{"formula": "W₃Se₃S₂Te", "sg": "Cm", "case": "+4.5% [100]/[010] shear strain", "xc": "r2SCANh", "lowest photon energy hν with α ≥ 10 μm⁻¹ [eV]": 2.372, "spectral reflectance at 589 nm [%]": 35.97, "n at 589 nm": 3.997, "extinction coefficient at 589 nm": 0.024, "n at 193 nm": 2.336, "extinction coefficient at 193 nm": 2.458}